Computed values

According to r2SCAN+rVV10, ZnSnSbAs (#9) has a mean on site force constant (Zn) of 97 N/m, a mean on site force constant (Sn) of 152 N/m, a mean on site force constant (Sb) of 139 N/m and a mean on site force constant (As) of 149 N/m.
At the r²SCAN level, BaMg2(AsO4)2 (R-3) shows a mean on site force constant (Ba) of 59 N/m, a mean on site force constant (Mg) of 184 N/m, a mean on site force constant (As) of 806 N/m and a mean on site force constant (O) of 265 N/m.
According to r²SCAN, YBiO$_4$ (#14) has a mean on site force constant (Y) of 201 N/m, a mean on site force constant (Bi) of 441 N/m and a mean on site force constant (O) of 178 N/m.
According to r2SCAN+rVV10, BaMgS$_2$ (#59) has a mean on site force constant (Ba) of 66 N/m, a mean on site force constant (Mg) of 102 N/m and a mean on site force constant (S) of 93 N/m.